Task: estimate the r2SCAN on HSE06 geometries result for Hf-site Lu in HfO2 (space group No. 29) (charge 0, spin 1/2, about C1 symmetry, nucleus: O with 2 Hf at 2.03 to 2.14 Å and 1 Lu at 2.43 Å, 2.34 Å from the atom with the most spin) (remark: a lower, rearranged state exists; the defect's images may have set the spin's place; the electron may be partly the host's own; in a test radical the isotropic part was over 25% off the all-electron value).
Answer: isotropic ¹⁷O hyperfine constant A_iso -58.8 MHz and anisotropic ¹⁷O hyperfine coupling constant b (A∥ = a + 2b) -62.8 MHz